Q: What does r²SCAN give for the neutral Va_Se defect in tetragonal BaAg₂InSe₄ [I-42m, #121] (supercell size: 32 atoms)?
A: The density of states within about 0.4 eV of the Fermi level is 0.211 states/eV per atom.

Q: What does PBEsol+DMFT give for the Pd_Pt defect in orthorhombic RhPt₂ZnO₆ [Cmmm, #65] (substitution level 1/6)?
A: The largest lasting moment of a d shell in the paramagnet is 0.300 μB and the largest instantaneous moment of a d shell is 1.276 μB.

Q: What does vdW-DF give for the rhombohedral Ti₂Pd₂Sn (0001) surface [R-3m, #166] (thickness t = 4.7 Å)?
A: The net moment is 0.2 μB per atom.

Task: estimate the optB86b-vdW result for the cubic Fr₂NbBr₆ (111) surface [Fm-3m, #225] (thickness t = 12.4 Å) (remark: doubtful: it includes the strain energy of another functional's geometry).
Answer: surface energy 0.2 J/m²

Task: estimate the r²SCAN result for tetragonal PtCu₆ [I4/mmm, #139].
Answer: energy of formation 0.0 eV per atom

Task: estimate the vdW-DF2 result for triclinic Ge₂Si₁₃As [P1, #1] (pair in the far arrangement) (remark: doubtful: it includes the strain energy of another functional's geometry).
Answer: interaction energy of the pair (negative for attraction) -0.019 eV

Task: estimate the HSE result for trigonal In₂Al₂P₃As [P3m1, #156].
Answer: calculated widest gap near the Fermi level 2.177 eV and calculated gap between filled and empty levels 2.177 eV

Task: estimate the GGA-PBEsol result for tetragonal CaY₈ [I4/mmm, #139].
Answer: density of states within about 0.2 eV of the Fermi level 1.608 states/eV per atom, shear modulus (Hill average) 21.62 GPa, Young's modulus (Hill average) 54.47 GPa, elastic constant C11 70.21 GPa, elastic constant C12 12.98 GPa and elastic constant C13 29.72 GPa

Task: estimate the TPSS result for monoclinic Cd₄FeOTe₂Se₂ [C2, #5].
Answer: largest spin moment on one atom 3.259 μB

Q: What does r2SCAN+D3(BJ)-ATM give for the (0001) surface of Sc6Sn2O [P-3m1] (15.3 Å film)?
A: The density of states within about 0.2 eV of the Fermi level is 1.179 states/eV per atom.

Q: What does HSE give for orthorhombic ZrCuGa [Imm2, #44]?
A: The density of states within about 0.4 eV of the Fermi level is 0.491 states/eV per atom.

Q: What does r²SCAN give for the P_O defect (site 2 of 3) in orthorhombic KLaTi₂O₆ [Imm2, #44] (substitution level 1/24)?
A: The lattice constant a is 5.523 Å, the lattice constant b is 8.077 Å, the lattice constant c is 5.569 Å, the mean distance from the doped site to its 2 nearest neighbours is 2.323 Å and the change in volume per atom is 4.382 %.

Task: estimate the r²SCAN result for the neutral Va_Si defect (site 6 of 13) in monoclinic Sn₃Si₁₃ [Cm, #8] (Si-rich case, periodic cell with 48 atoms).
Answer: defect formation energy 1.5 eV

Q: What does GGA-PBEsol give for Bi substituting for Ta in Ba3Ta4O12 [Im-3m] (1 in 8)?
A: The substitution energy is 5.4 eV.

Task: estimate the SCAN+rVV10 result for rhombohedral MgYSc₂Zn₄ [R-3m, #166] (remark: doubtful: it includes the strain energy of another functional's geometry).
Answer: energy of formation -0.4 eV per atom

Q: What does r²SCAN give for the In_Al defect (site 2 of 2) in rhombohedral GaAl₆P₇ [R3, #146] (substitution level 1/12)?
A: The lattice constant a is 10.29 Å, the lattice constant c is 9.524 Å, the mean distance from the doped site to its 4 nearest neighbours is 2.522 Å and the change in volume per atom is 1.589 %.